Calculated properties

YAlN2 (P3m1) (+2% biaxial strain in the (0001) plane) was studied in PET-OMat-S (machine-learned potential), where its mean atomic volume equals 14.7 Å3/atom.
Al₂GaP₃ (I4̄m2) was studied in LDA, where its mean atomic volume equals 20.1 Å3/atom.